Computed values

| crystal | space group | case | method | E_surf [J/m^2] |
|---|---|---|---|---|
| CoNi2Si6 | Immm | (100) surface, 3.8 Å film | GGA-PBE | 1.4 |